compound, space group, system, theory, remark, result
*HCO → *CH + *O over Rh(100), -, -, optB88-vdW//rev-vdW-DF2, the same calculation in rev-vdW-DF2 missed its lab check, activation barrier from the adsorbed reactant 1.02 eV
SiH3N(CH3)2 adsorbed on Si-terminated MnP-type RhSi(011) (axes b < a < c) precovered with 3.8 PF3 per nm², -, 1.58 nm² cell, optB88-vdW//rev-vdW-DF2, "the same calculation in rev-vdW-DF2 missed its lab check on clean surfaces; the layer rearranges into a higher form than its reference, and a lower one may exist; an adsorbed state may be short-lived; it may split as it lands", adsorption energy (negative if bound) -0.90 eV; change in adsorption energy from the clean surface (positive if weaker) 0.80 eV
clean TiN(100), -, "Cl atom (in Cl3Si; bonded to Si) of the adsorbed product of the step SiCl3* → SiCl2* + Cl* (earlier: Si2Cl6 dissociates at its bond to SiCl3; SiCl3 = trichlorosilyl), 0.86 nm⁻² coverage", PBEsol ΔSCF on r²SCAN+rVV10 geometries, "not checked against measurements; the program warned about the relaxation's electronic state; the product may have lower forms; a charge-transfer final state, so the main line may lie higher", "core-level Cl 2p3/2 binding-energy shift (relative to Cl bonded to Si in gaseous Si2Cl6, after adding the adsorbate-free surface's work function) -3.88 eV"
regular N atom (as a self-trapping site) near the interface of SiO2 on Si3N4, -, "layer: amorphous Si3N4, distance from interface 1: 3.1 Å, bonded atoms: 3 Si", DFT-r2SCAN, one site in one model; the glass itself may hold the carrier; the same calculation in HSE06 missed its lab check, transition level above valence band of amorphous Si3N4 (0/-1) 2.61 eV; transition level above valence band of amorphous Si3N4 (-1/-2) 3.28 eV
diamond cubic Si, -, "Sn–Cu complex (Sn_Si–Cu_i), charge 0, spin 1/2, about C2v symmetry, nucleus: Si with 4 Si at 2.36 to 2.39 Å and 1 Cu at 2.44 Å, 2.44 Å from the atom with the most spin, mean of 2 alike", DD-PBE0 on HSE06 geometries, probably depends on the cell's size, net spin on the atom (in its Voronoi cell) 0.019 electrons
4H-SiC, -, "S–H complex (S_C–H_i), quasi-cubic C site, spin moment 0 μB in charge state +3 and 1 μB in charge state +2", DFT-r2SCAN, "a lower electronic state was found; it has rearranged away from the named sites; one charge is never the lowest (negative U); the pair isn't bound at some charges; one vibration describes it poorly; such barriers missed their lab check, and real ones can be far lower", classical capture barrier from the configuration-coordinate curves (hole capture at charge +2) 0.35 eV
gas-phase oxidative addition Mo(EtCp)2 + CH3OH → MoH(CH3O)(EtCp)2, -, -, PBE0-D3(BJ)//ωB97X-D3(BJ), the same calculation in ωB97M-V missed its lab check on activation energies, "activation enthalpy at 298 K (from separated reactants, triplet path) 124.0 kJ/mol"
gaseous TiCl2(OEt), -, name: dichloro(ethoxo)titanium, binary-encounter-Bethe (BEB) theory on Hartree-Fock orbitals with an ωB97M-V threshold, not checked against measurements, "electron-impact ionization rate coefficient (Maxwellian electrons, kT = 2 eV) 2.6e-16 m³/s; electron-impact ionization rate coefficient (Maxwellian electrons, kT = 3 eV) 2.4e-15 m³/s; electron-impact ionization rate coefficient (Maxwellian electrons, kT = 5 eV) 1.8e-14 m³/s"
adsorbed Al(CH3) on the Al/Cu-terminated (001) facet of the η2 phase of CuAl (lattice parameters a > c > b), -, -, optB88-vdW//rev-vdW-DF2, the same calculation in rev-vdW-DF2 missed its lab check, "formation energy (against Al(s), CH4(g) and H2(g)) 0.12 eV"
an adlayer of atomic C on Al-terminated D023-ZrAl3(110), -, 1.47 nm² cell, optB88-vdW//rev-vdW-DF2, not checked against measurements; lies above a mixture of thinner and denser layers in rev-vdW-DF2, "mean formation energy per adsorbate (2.0 per nm², against CH4(g) and H2(g)) 1.94 eV"
the gas-phase oxidative addition CoH(PF3)3 + SiH2Cl2 → CoH(SiH2Cl)Cl(PF3)3, -, -, r²SCAN-D4//ωB97X-D3(BJ), the same calculation in ωB97M-V missed its lab check on activation energies, "activation enthalpy at 298 K (from separated reactants, singlet path) -27.6 kJ/mol"
tungsten silicide (WSi2), I4/mmm, W-rich by 0.2 at.%, PBEsol + transition-state theory with r²SCAN vibrations, the same calculation in r2SCAN missed its lab check on diffusion in compounds; may not be converged with the cell's size; a lower path may exist, Arrhenius activation energy at 300 °C of the net-transport (not tracer) diffusivity of whole formula units (in the basal plane) 1.30 eV; log10 of the net-transport (not tracer) diffusivity of whole formula units in cm²/s at 100 °C (in the basal plane) -21.7; log10 of the net-transport (not tracer) diffusivity of whole formula units in cm²/s at 300 °C (in the basal plane) -15.4; log10 of the net-transport (not tracer) diffusivity of whole formula units in cm²/s at 400 °C (in the basal plane) -13.7